First-principles data

Calculations on Ga₄HgInSe₈ in P-42m (+1% biaxial strain in the (001) plane) with HSE06 yield a density of electronic states g(E) within roughly 0.4 eV on either side of the Fermi level of 0.221 states/eV per atom.
With r2SCAN, we obtain for HfNbSn₂TaZr in Aem2 a density of electronic states g(E) within roughly 0.4 eV on either side of the Fermi level of 0.527 states/eV per atom and an energy per atom referenced to the C2 atomic arrangement of 0.132 meV atom⁻¹.
With r2SCAN, we obtain for Al7N5P2 in I-4m2 a density of electronic states g(E) within roughly 0.4 eV on either side of the Fermi level of 0.063 states/eV per atom.
Calculations on Ag₂Au₉Co in C2/m with r2SCAN yield a density of electronic states g(E) within roughly 0.4 eV on either side of the Fermi level of 0.301 states/eV per atom, a spin polarization ratio near the Fermi energy of -14.96 % and a highest spin magnetic moment among all atomic sites of 1.933 Bohr magnetons.